| crystal | symmetry | case | method | remark | specific surface energy [J m⁻²] | experiment |
|---|---|---|---|---|---|---|
| ordered In0.5Al0.5Sb | P3m1 | (11-20) face, film 8.9 angstroms in thickness | r²SCAN | - | 0.45 | - |
| rutile GeO2 | P42/mnm | (100) surface, 6.6 Å film | LAK | doubtful: it includes the strain energy of another functional's geometry | 1.18 | - |
| Hf2N3Nb | Immm | (001) face, film 14.2 angstroms in thickness | GGA-PBE | doubtful: it includes the strain energy of another functional's geometry | 2.72 | - |
| CaSc2CO2 | I4/mmm | (100) surface, 3.9 Å film | GGA-PBE | - | 0.82 | - |
| orthorhombic osmium diboride | - | (100) face, film 8.6 angstroms in thickness | GGA-PBEsol | - | 2.74 | - |
| ordered GaP0.5Sb0.5 | P3m1 | (11-20) face, film 8.3 angstroms in thickness | GGA-PBEsol | doubtful: it includes the strain energy of another functional's geometry | 0.47 | - |
| hcp Au | P63/mmc | (0001) surface, 7.3 Å film | SevenNet-0 (machine-learned potential) | - | 0.70 | Au (Fm-3m): mean surface energy 1.39 J/m² (polycrystal) |
| B11 AgTi | P4/nmm | (100) face, film 5.7 angstroms in thickness | GGA-PBEsol | - | 1.84 | - |
| CaCd2Sb2 | P-3m1 | (10-11) face, film 7.1 angstroms in thickness | GGA-PBEsol | - | 0.56 | - |
| 2H delafossite cuprous aluminate | - | (11-20) face, film 5.8 angstroms in thickness | optB88-vdW | doubtful: it includes the strain energy of another functional's geometry | 1.67 | - |
| tin ditelluride | Pa-3 | (001) face, film 7.5 angstroms in thickness | DFT-LDA | doubtful: it includes the strain energy of another functional's geometry | 0.19 | - |
| PtSiSr | P213 | (001) face, film 9.7 angstroms in thickness | PET-MAD-S 1.6 (machine-learned potential) | - | 1.15 | - |
| Al3NbTi2 | P-3m1 | (10-10) face, film 15.6 angstroms in thickness | GGA-PBE | doubtful: it includes the strain energy of another functional's geometry | 1.86 | - |
| ZnP2 | P41212 | (001) surface, 18.4 Å film | GGA-PBEsol | - | 0.60 | - |
| CoSi2TiZr | I-4m2 | (100) face, film 3.8 angstroms in thickness | GGA-PBEsol | - | 1.87 | - |
| ordered Hf0.5Ti0.5Si | P21/m | (010) face, film 7.4 angstroms in thickness | GGA-PBEsol | doubtful: it includes the strain energy of another functional's geometry | 2.16 | - |